Simulation summary

| Crystal | Symmetry | System | Functional | Remark | Result |
|---|---|---|---|---|---|
| monoclinic Ga2O3 | - | tungsten substituting for gallium (WGa), charge 0, spin 3/2, on the Ga site with 6 O at a mean 2.00 Å, about Cs symmetry, nucleus: O with 2 Ga at 1.82 Å and 1 W at 2.07 Å, 2.07 Å from the atom with the most spin | r2SCAN on HSE06 geometries | in a test radical the isotropic part was over 25% off the all-electron value | isotropic ¹⁷O HFCC -4.19 MHz; ¹⁷O anisotropic hfi parameter (A∥ − a)/2 -1.73 MHz |
| diamond (C) | - | substitutional cadmium atom (CdC), +1 charge state with 3 unpaired e⁻ | r2SCAN + T-matrix | not checked against measurements; leaves out scattering by the defect's spin or reorientation | minimum resonant phonon-scattering frequency, sharp or broad, from the phase shifts δ(ω) 5.2 THz |
| ALD surface step RuCl2(CO)3* + Zn* → RuCl(CO)3* + ZnCl* on Ru(0001) with 15.7 nm⁻² of preadsorbed Zn | - | surface cell area 1.59 nm² | harmonic transition-state theory on r2SCAN+rVV10//rev-vdW-DF2 | the same calculation in rev-vdW-DF2 missed its lab check on clean surfaces' barriers; it may split as it lands; may be too fast, as any rise to the separated fragments isn't counted | log10 of the forward rate coefficient in s⁻¹ per surface site at 200 °C, for unit coverages of the reactants 13.0; log10 of the forward rate coefficient in s⁻¹ per surface site at 300 °C, for unit coverages of the reactants 13.1; log10 of the forward rate coefficient in s⁻¹ per surface site at 400 °C, for unit coverages of the reactants 13.1 |
| α-cristobalite SiO2(101) surface with 4.9 single silanol groups per nm² | - | intact adsorbed W(NtBu)2(NMe2)2, coverage 0.61 × 10¹⁴ cm⁻² | r2SCAN on r2SCAN+rVV10 geometries | - | adsorption-induced vacuum level shift ΔE_vac (relative to the surface without adsorbate) -0.86 eV |
| isolated Zr adatom at the A-type step (square microfacet) of Cu(111) | - | - | r2SCAN+rVV10 | this method missed its lab check on metal adatoms; the adatom is metastable, as it's lower once it enters or rearranges the surface | adatom adsorption energy at the lower step edge, referenced to the isolated atom (negative if bound) -5.271 eV |
| monoclinic HfO2 | #14 | nitrogen–nitrogen complex (NO–NO), 4-fold Hf-coordinated O site (mean distance 2.20 Å) and 4-fold Hf-coordinated O site (mean distance 2.20 Å), total magnetic moment 0 μB for q = 0 and 1 μB for q = -1, metastable configuration for q = 0 | DD-r2SCAN | one charge is never the lowest (negative U); a lower electronic state was found; the host also self-traps holes; such values missed their lab check | 0 K emission peak width (FWHM) for capture of a VBM hole by the -1 charge state 0.49 eV |
| the reaction Mo(CH2CHCH2)Cp(CO)2* + H* → Mo(CH2CHCH2)(CO)2* + CpH* on Mo(321) | - | - | harmonic transition-state theory on RPBE//rev-vdW-DF2 | an adsorbate's ring lies on the surface, and has nearly left its metal; the barrier may be far too high, as the path may not begin at the reactant's lowest pose; only an estimate, as no saddle converged | log10 of the forward rate coefficient in s⁻¹ per surface site at 200 °C, for unit coverages of the reactants 0.6; log10 of the forward rate coefficient in s⁻¹ per surface site at 300 °C, for unit coverages of the reactants 2.8; log10 of the forward rate coefficient in s⁻¹ per surface site at 400 °C, for unit coverages of the reactants 4.4 |
| m-phase ZrO2 (P21/c), Mg dopant at 3.12% of cation sites, O vacancies at 1.56% (charge-compensating) and 3.12% (uncompensated) of O sites | - | 0 GPa, Zr31MgO61 quasirandom supercell, single configuration | r2SCAN+rVV10 | not checked against measurements | ΔE vs. Pca2_1 -25.2 meV per formula unit |
| interstitially incorporated In in amorphous Ti35Al15N50 | - | optimized from starting points in the largest free-volume pockets, avg. over sites | r²SCAN | a learned potential made the glass | q_Bader(In) at the lowest-barrier saddle point 0.62 e; Bader atomic volume of In at the saddle point of the lowest-barrier jump 18.5 Å3; m_In at the transition state (TS) of the lowest-barrier hop 0 μ_B; minimum In–neighbour separation at the saddle point of the most facile hop 2.17 Å |
| amorphous In-Zn oxide (In:Zn = 1:5) | - | Zn atom (with a share of the trapped electrons; neighbours O at 2.01, 2.01 and 2.04 Å; nearest metal Zn at 2.60 Å; 1.99 Å from the defect) at an O vacancy (charge 0; the missing O was bonded to 1 In and 3 Zn; nearest metals Zn at 1.7 Å, Zn at 1.9 Å, Zn at 2.0 Å, In at 2.6 Å and Zn at 3.1 Å) | HSE06 on r2SCAN geometries | such values missed their lab check; a learned potential made the glass; it may ionize in a larger cell | C_Q (e²qQ/h) of ⁶⁷Zn 12.6 MHz; quadrupole asymmetry parameter η 0.35 |
| NiSi2 | #225 | fluorite phase, (001)[100] shear deformation with the remaining strain components free to relax | r²SCAN | this method missed its lab check | ideal shear strength (first maximum of the true stress) 11.2 GPa; ratio of ideal shear strength to shear modulus 0.109 |
| N on O's site near the interface of SiO2 on Si(001) | - | 0.3 Å into the Si from interface 2, at a site bonded to 2 Si, Fermi level at the VBM of Si, against N2 molecules and O2 molecules | HISS | one site in one model; includes a wider rearrangement of the stack; its depth differs with its charge; not checked against measurements | E_form(q = +1) 4.21 eV |
| InAlP2 | #115 | ruthenium interstitial defect (Ru_i) | r2SCAN with HSE06 band edges | a lower state may be missing | ZPL (e⁻ capture at q = +1) 1.16 eV; Franck–Condon relaxation energy on electron trapping by the +1 charge state 0.27 eV; mean energy of the phonons coupled to electron capture by a center of charge +1 29 meV; lower bound on the Huang–Rhys factor S for electron capture in charge state +1 9.3; classical activation energy for non-radiative electron capture by a centre of charge +1 0.75 eV; emission linewidth at 300 K for electron capture by the +1 charge state 0.29 eV |
| TaN | #189 | ε phase, tension parallel to [2-1-10] under uniaxial-stress conditions | GGA-PBEsol | - | σ_true (tension, ε = 21.6%) 56.7 GPa |
| beta-ZrF4 (-111) | - | ligand transfer F* + SiBr4 → Br* + SiFBr3, which hands Br to a top Zr atom (originally bonded to 6 F), 1.80 nm² surface cell | r2SCAN+rVV10 | not checked against measurements | energy of adsorption before the reaction step (negative if bound) -0.51 eV; ΔEr from isolated reactants to desorbed products -0.28 eV; reaction energy to the adsorbed products, referenced to the separated reactants, excluding desorption -0.84 eV; energy change on desorption of the gaseous product 0.55 eV |
| β-Si3N4(0001) with surface group densities of 6.0 nm⁻² for NH2 and 6.0 nm⁻² for NH | - | etch step (*N)2(*NH)SiBr + HCl(g) → (*N)2(*NH)SiCl + HBr(g) (HCl replacing Br), 1.50 nm² surface cell | HSE06-D3(BJ)//r2SCAN+rVV10 | not checked against measurements | relative energy of the separated products (separated reactants = 0) 0.03 eV |